Calculated properties

Crystal & Space group & Case & Functional & Remark & Result \\
\hline
Ba$_3$O$_9$Sb$_2$Y & P$\bar{3}$m1 & neutral Y-on-Ba antisite defect (site 1 of 2), 30-atom cell & HSEsol & doubtful: the cell's symmetry or starting geometry may have kept it from a lower structure & electronic density of states near the Fermi level (within about 0.4 eV) 0.058 states/eV per atom \\
Nb$_4$Pt(100) surface & Fmmm & 5.2 Å film & HSE06 & doubtful & electronic density of states near the Fermi level (within about 0.2 eV) 0.621 states/eV per atom \\
Ni$_2$O$_5$P & Fddd & S substitutional on P, 1 in 4 & r2SCAN & - & electronic density of states near the Fermi level (within about 0.4 eV) 0.186 states/eV per atom; net spin magnetic moment per cell 0.001 μB; highest spin magnetic moment among all atomic sites 1.516 μB \\
Y2IrSi & Amm2 & - & HSE12 & - & electronic density of states near the Fermi level (within about 0.2 eV) 0.453 states/eV per atom; mean Fermi speed 4.258 10⁵ m/s \\
Al$_2$Co$_3$Mo$_3$ & R32 & Sn substitutional on Al, 1 in 8 & BEEF-vdW & doubtful: it includes the strain energy of another functional's geometry & substitution energy E$_{sub}$ 1.15 eV \\
2H-tantalum diselenide & P6$_3$/mmc & Sr substitutional on Ta, 1 in 8 & HSE06+D3(BJ) & - & substitution energy E$_{sub}$ 1.98 eV \\
A15 Cr$_3$Ir & - & Pt substitutional on Ir, 1 in 8 & rev-vdW-DF2 & doubtful: it includes the strain energy of another functional's geometry & substitution energy E$_{sub}$ 0.22 eV \\
Al$_2$GeNi$_5$ & C2/m & Cu substitutional on Al, 1 in 8 & HSE06 & - & electronic density of states near the Fermi level (within about 0.4 eV) 0.312 states/eV per atom \\